Computed values

## single K atom on suspended single-layer 1T-ZrS2 with one V_S in the top face
RPBE on r2SCAN+rVV10 geometries results
remark: the same calculation in r2SCAN+rVV10 missed its lab check
maximum binding energy over all sites, relative to the free atom (positive = bound): 2.41 eV
transition-state energy relative to the isolated atom, for passage through the sheet: 1.57 eV
energy at the most stable site relative to an adatom on the pristine sheet: 0.14 eV
energy at the through-sheet saddle point with respect to an adatom on the defect-free sheet: 4.11 eV

## Ta grown pseudomorphically on TiN(111), with O filling all sites of the next N layer, film thickness 1 ML
r2SCAN+rVV10 results
remark: an idealized termination
workfunction: 4.86 eV
minimum first-layer–substrate O distance: 1.96 Å
Bader atomic charge averaged over the first layer: 0.46 e
surface-layer spin moment per atom, magnitude, from Hirshfeld analysis: 0.22 μ_B
surface d-band center vs. EF, top layer: 1.01 eV

## OH- and NH-terminated β-Si3N4(0001) (6.0 OH/nm², 6.0 NH/nm²), reaction O-H* + Mo(C6H6)2 → O-Mo(C6H6)(C6H6·H)*, surface cell area 1.50 nm²
optB88-vdW//r2SCAN+rVV10 results
remark: r2SCAN+rVV10 missed its lab check on barriers; a lower path may exist; a structure isn't fully relaxed; the slab has a lower form
apparent barrier (transition state vs. separated reactants): 0.61 eV

## ruthenium (0001) surface with an ordered (2×2) oxygen adlayer in hcp hollows at 1/4 monolayer coverage, butanethiol adsorbed, surface cell area 1.01 nm²
RPBE//r2SCAN+rVV10 results
remark: not checked against measurements
E_ads of the molecule (negative = bound): -0.35 eV

## the gas-phase dissociation TiMe2⁺ → TiMe⁺ + CH3
ωB97M-V//ωB97X-D3(BJ) results
remark: not checked against measurements
0 K dissociation energy: 2.32 eV

## amorphous-phase Ga2O3, O atom (bonded to 3 Ga; 3.98 Å from the defect) at an O vacancy (charge +2; the missing O was bonded to 3 Ga; nearest metals Ga at 2.6 Å, Ga at 2.8 Å, Ga at 2.8 Å, Ga at 3.0 Å and Ga at 3.2 Å)
HSE06 on r2SCAN geometries results
remark: such values missed their lab check; a learned potential made the glass
C_Q(¹⁷O): 6.05 MHz

## reaction MoO(acac)2(OH)* → MoO(acac)2* + OH* on Mo(321), acac: acetylacetonate
harmonic transition-state theory on r2SCAN+rVV10//rev-vdW-DF2 results
remark: the same calculation in rev-vdW-DF2 missed its lab check on barriers
log10 kf(200 °C) in s⁻¹: 8.3
log10 kf(300 °C) in s⁻¹: 9.0
log10 kf(400 °C) in s⁻¹: 9.5
log10 of the reverse rate constant in s⁻¹ at 300 °C, per site at unit coverages: 0.5

## SiO2 on Si(001) (model 3), Si atom (bonded to 1 H at 1.49 Å and 3 Si at 2.31 to 2.36 Å; 0.9 Å into the Si from the interface) in a stack
r2SCAN ΔSCF on HSE06 geometries results
remark: atoms' shifts narrowly missed their lab check; one small model of the interface; the frozen core made Si's shifts 12% too large in test molecules
Si 2p XPS peak shift towards higher binding energy from the average position inside the elemental silicon: 0.02 eV

## a free-standing (001) film of 6 cation layers cut from antipolar orthorhombic (Pbca) HfO2, indexed on a 10.0 × 5.2 × 5.0 Å cell, with 2 × (O replaced by 2 F) on each face per 52 Å² cell
one-shot HSE06 on r2SCAN+rVV10 orbitals and geometries results
remark: not checked against measurements; the k-mesh can miss a band edge
E_vac − E_CBM(bulk) averaged over both faces: 3.73 eV

## substitutional Ru at a top-layer Si site of Ni/Si-terminated NiSi(111), Ru relaxes to an off-site position, axes chosen so that b < a < c
RPBE on rescaled rev-vdW-DF2 geometries results
remark: the same calculation in rev-vdW-DF2 missed its lab check on pure metals; a whole plane shifted sideways, so it may depend on the slab's size; metastable, as a structure with a displaced host atom lies lower
substitution energy E_sub (Ru on the Si site, elemental solid reference states): 1.45 eV
E_seg (vs. equivalent site 4.9 Å deep, negative when this site is preferred): -0.81 eV

## surface of dried amorphous SiO2, with exposed Si atoms under strain and 1.4 free OH per square nanometre, C atom (in C9H17N2Zr; bonded to 3 H and N; one of 4 alike) of reacted ZrCp(NMe2)3 (split into C9H17N2Zr (on O) and C2H6N (on Si)), surface coverage 0.69 nm⁻²
PBEsol ΔSCF on r2SCAN+rVV10 geometries results
remark: not checked against measurements; one small patch, and a learned potential made the glass; the surface is metastable, as it has a lower form; other products may be lower
C 1s CLS w.r.t. C coordinated to 3 H and 1 N in the free CpZr(NMe2)3 molecule: 0.11 eV

## amorphous In-Ga-Zn oxide (In:Ga:Zn = 2:1:1), O atom (neighbours Ga at 1.92 Å (which has 5 O), In at 2.02 Å (5 O), In at 2.03 Å (6 O); 3.75 Å from the defect) at an O vacancy (charge 0; the missing O was bonded to 2 In, 1 Ga and 1 Zn; nearest metals Zn at 1.4 Å, In at 2.3 Å, In at 2.4 Å, Ga at 2.4 Å and Zn at 3.5 Å), 1 eV broadening, energy scale calibrated to ZnO's measured peak
r2SCAN with a full core hole results
remark: such values missed their lab check; a learned potential made the glass; it may ionize in a larger cell
leading-edge position of the O K-edge XAS at σ_abs = 0.25 Mb: 531.86 eV
center of mass of the O K-edge XAS spectrum between 528 and 548 eV: 539.02 eV
position of the 1st of 4 absorption peaks at the O K edge: 534.4 eV
hν at the 2nd of 4 O K-edge absorption maxima: 539.9 eV
hν at O K-edge XAS peak 3 of 4: 544.7 eV
photon energy of the 4th of 4 absorption maxima at the oxygen K edge: 547.2 eV

## B2 PdBe, r²SCAN geometry
r²SCAN results
remark: the lattice has imaginary phonons at 295 K in one or more functionals
Fermi velocity averaged over the Fermi surface: 8.65 ×10⁵ m/s

## sublimation 1/2 Al2(OtBu)6(s) → AlC12H27O3(g), molecular crystal, space group P-1, 1 formula unit per primitive cell, hypothetical packing copied from the In analogue, an ordered model of a disordered crystal
rev-vdW-DF2 results
remark: this method missed its lab check on differences between like compounds; probably too high, as the crystal has no thermal expansion or disorder
sublimation entropy ΔS_sub at 298 K and 1 bar: 260 J/(mol K)

## substrate-free Hf0.5Zr0.5O2 film 6 cation layers thick, cut parallel to the (001) plane of the tetragonal P42/nmc crystal, indices for lattice parameters 3.6, 3.6 and 5.2 Å, cation planes alternately Hf and Zr, 1×2 slab, pristine surfaces
one-shot HSE06 on r2SCAN+rVV10 orbitals and geometries results
remark: not checked against measurements; it may have no barrier to the lower form; only metastable
surface energy (mean of both faces): 1.30 J/m²
ΔE_tot w.r.t. the bulk P21/c phase: 471.5 meV per cation

## cubic scandium sesquioxide, La-for-Sc substitution, site 8a, first coordination shell 6 × O, average site–O distance 2.12 Å
r2SCAN with HSE06 band edges results
highest stable defect charge state: 1 e
minimum stable charge q_min: 0.00 e

## a free-standing (100) film of 7 cation layers cut from tetragonal (P42/nmc) ZrO2, indexed on a 3.6 × 3.6 × 5.2 Å cell, bare
r2SCAN+rVV10 results
remark: not checked against measurements
interlayer separation Δz between cation planes 1 and 2 (plane 1 at the surface, two-face average): 1.270 Å
interlayer separation Δz between cation planes 2 and 3 (plane 1 at the surface, two-face average): 2.210 Å
interlayer separation Δz between cation planes 3 and 4 (plane 1 at the surface, two-face average): 1.699 Å

## the gas-phase reaction SiHF3 → SiF2 + HF
ωB97M(2)//PBE0-D3(BJ) results
remark: the same calculation in ωB97M-V missed its lab check on main-group barriers
enthalpy barrier at 298 K for one step: 363.9 kJ/mol

## amorphous InGaZnO_x (In/Ga/Zn molar ratio 2/3/1), nearest metal to an H on metal at an O vacancy holding one H (charge +1)
r2SCAN ΔSCF results
remark: not checked against measurements; a learned potential made the glass; without the cell's charged background, about 0.2 eV higher per unit of positive charge; some sites include a lasting rearrangement of the glass
mean Ga 2p core-level binding-energy shift over 6 Ga sites (relative to the Ga mean in the defect-free film): 0.11 eV
minimum Ga 2p core-level binding-energy shift over 6 Ga sites (relative to the Ga mean in the defect-free film): -0.20 eV
shift in Ga 2p core-electron binding energy (ΔCEBE) from the Ga average of the film without defects, maximum of 6 gallium sites: 0.28 eV

## amorphous In-Ga-Zn oxide (In:Ga:Zn = 1:1:4), O atom (bonded to 2 In and 2 Zn; 2.73 Å from the defect) at an O vacancy holding one H (charge -1; as H on metal; the missing O was bonded to 1 In, 1 Ga and 1 Zn; nearest metals Ga at 2.0 Å, In at 2.1 Å, Zn at 2.4 Å, In at 3.2 Å and Zn at 3.5 Å)
HSE06 on r2SCAN geometries results
remark: such values missed their lab check; a learned potential made the glass; it may ionize in a larger cell; metals trap two of the electrons, and in HSE06 such forms are almost never as stable as charge +1
C_Q(¹⁷O): 3.66 MHz

## gas-phase electron-impact dissociative ionization e + RuHF3 → RuF3⁺ + H + 2e
PBE0-D3(BJ)//ωB97X-D3(BJ) results
remark: not checked against measurements; a ground state's spin is unsure
0 K thermochemical threshold energy: 12.74 eV

## sliding parallel H-MoTe2 bilayer (initial stacking AbA BcB, final stacking AbA CaC), biaxial strain of -1%, stacking sequence read from the bottom up, capital letters denote anions
LDA results
remark: the same calculation in r2SCAN+rVV10 missed its lab check
Frenkel–Kontorova soliton width for a shear wall: 3.25 nm

## 4H-carborundum, complex of a P-for-Si substitution and interstitial C, 4H polytype, charge +1, Cs symmetry, local vibrational mode: the highest of 4, mainly a stretch of C-C
RPBE at r2SCAN's lattice results
remark: the ground state's spin is unsure
wave number within the harmonic approximation: 1463 cm^-1

## indium gallium zinc oxide [P2/m, #10], complex of the Zn vacancy and a H interstitial, Ga and Zn ordered in rows, charge 0, spin 1/2, about C1 symmetry, nucleus: Ga with 5 O at 1.87 to 2.11 Å, 1.89 Å from the atom with the most spin
PBEsol on HSE06 geometries results
remark: this charge is never the stable one
⁶⁹Ga quadrupole coupling constant: -9.27 MHz
net spin within the atom's Voronoi cell: -0.007 electrons

## gas-phase electron-impact dissociative ionization e + NClBr → NCl⁺ + Br + 2e
PBE0-D3(BJ)//ωB97X-D3(BJ) results
remark: not checked against measurements
0 K thermochemical threshold energy: 12.49 eV

## rhombohedral Sb2Te3 [R-3m], P on Sb's site
HSE06 results
remark: this method missed its lab check
single stable charge state of the dopant: 0.00 e

## amorphous InGaZnO_x (In/Ga/Zn molar ratio 3/1/1), O atom (bonded to 3 In and 1 Zn; 3.06 Å from the defect) at interstitial H (charge -1; as H on metal; nearest metals Zn at 1.6 Å, Zn at 1.7 Å, In at 2.6 Å, In at 2.7 Å and In at 3.5 Å)
r²SCAN results
remark: such values missed their lab check; a learned potential made the glass; usually not the lowest form at this charge; includes a lasting rearrangement of the glass
C_Q(¹⁷O): -0.52 MHz
asymmetry ηQ of the quadrupole coupling tensor: 0.76

## CuInP2S6-type monolayer of CuInP2Se6, relaxed from a polar start, dipole pointing up
r²SCAN results
remark: not checked against measurements; another form is lower than the polar one
energy of the valence band top measured from the vacuum level above: -5.627 eV
conduction band minimum relative to the top vacuum level: -4.234 eV

## the gas-phase reaction ReBr2 → ReBr + Br
PBE0-D3(BJ) results
reactant Re-Br distance to the leaving group: 2.416 Å
total Mayer-Wiberg bond order to the leaving ligand: 0.80
relaxed force constant of the bond that breaks: 220 N/m
q_Bader(LG), reactant (LG = leaving group): -0.52 e
De to unrelaxed fragments: 444 kJ/mol

## loss of H⁺ from [CrCl4(H2O)2]⁻ to give [CrCl4(OH)(H2O)]²⁻ in aqueous solution
ωB97M-V/C-PCM//B3LYP-D4 with no outer waters and a literature proton hydration energy results
remark: the same calculation in ωB97M-V/SMD missed its lab check
pKa (25 °C): 6.9

## gaseous CuCp(NCMe), name: (acetonitrile)(cyclopentadienyl)copper
B2GP-PLYP-D3(BJ)//ωB97X-D3(BJ) results
remark: not checked against measurements
vertical IE: 6.82 eV
adiabatic IP: 6.73 eV
adiabatic electron affinity (AEA) for forming the rearranged anion: 0.00 eV
vertical electron detachment energy of the rearranged anion: 1.11 eV

## pristine rhodium (111) substrate, Zn atom (in CH3Zn; bonded to C, and to 3 Rh of the surface) of reacted ZnMe2 (split into CH3Zn (on Rh) and CH3 (on Rh)), surface coverage 1.01 nm⁻²
RPBE ΔSCF on r2SCAN+rVV10 geometries results
remark: not checked against measurements; other products may be lower
core-level Zn 2p3/2 binding-energy shift (relative to Zn bonded to 2 C in gaseous ZnMe2, after adding the adsorbate-free surface's work function): -2.81 eV